Calculations on a film with its surfaces parallel to the (110) planes of Fe2 Ge1 Mn1 (thickness ≈ 8 Å) with DFT-PBEsol yield a net spin moment of 1.64 Bohr magnetons per atom.

Calculations on a 2D sheet of Br1 Dy1 S1 [Pmmn, no. 59] (1L nanosheet) with rVV10 yield a net spin moment of 1.67 Bohr magnetons per atom.

With GAM, we obtain for PtPdNi2 [R-3m] a net spin moment of 0.53 Bohr magnetons per atom.

Calculations on the (110) surface of Co2 Fe1 Ni2 Pt5 [P4/mmm, no. 123] (7.6-Å-thick slab) with DFT-PBEsol yield a net spin moment of 0.98 Bohr magnetons per atom.

Calculations on Co1 Ru2 [P$\bar{3}$m1, no. 164] with DFT-HSE06 yield a net spin moment of 1.10 Bohr magnetons per atom.

With DFT-HSE06, we obtain for V2SnO6 [P-31m] a net spin moment of 0.22 Bohr magnetons per atom.

Calculations on Co1 Ni1 Pt2 [R$\bar{3}$m, no. 166] with DFT-PBEsol yield a net spin moment of 0.78 Bohr magnetons per atom.

Calculations on the (11-20) surface of RhCoNiAl3 [P3m1] (6.1 Å film) with DFT-r2SCAN yield a net spin moment of 0.21 Bohr magnetons per atom.

Calculations on the (0001) surface of In1 Ni3 [P6$_3$/mmc, no. 194] (6.2-Å-thick slab) with DFT-r2SCAN yield a net spin moment of 0.38 Bohr magnetons per atom.

Calculations on the (10$\bar{1}$1) surface of Co5 Ge3 [P6$_3$/mcm, no. 193] (3.7-Å-thick slab) with DFT-r2SCAN yield a net spin moment of 1.01 Bohr magnetons per atom.

With DFT-r2SCAN, we obtain for the (100) surface of Fe1 Li1 O3 [Pnna, no. 52] (9.5-Å-thick slab) (remark: not the ground state) a net spin moment of 0.60 Bohr magnetons per atom.

With DFT-HSE06, we obtain for a film with its surfaces parallel to the (010) planes of Co1 Fe3 Mn1 (ca. 8 Å thick, in the ordered crystal's own setting, outermost Mn sites occupied by Ni) a net spin moment of 2.59 Bohr magnetons per atom.

Calculations on the (11$\bar{2}$0) surface of Mn1 Ni1 Sn1 [P6$_3$/mmc, no. 194] (8.6-Å-thick slab) with r2SCAN+rVV10 yield a net spin moment of 1.41 Bohr magnetons per atom.

Calculations on Fe2Co7Si3 [Immm] with DFT-r2SCAN yield a net spin moment of 1.25 Bohr magnetons per atom.

With DFT-HSE06, we obtain for the (101) surface of Fe2 Ni3 Pt5 [P4/mmm, no. 123] (10.6-Å-thick slab) a net spin moment of 1.25 Bohr magnetons per atom.

With DFT-HSE06, we obtain for Cl6 K2 Mn1 [Fm$\bar{3}$m, no. 225] a net spin moment of 0.33 Bohr magnetons per atom.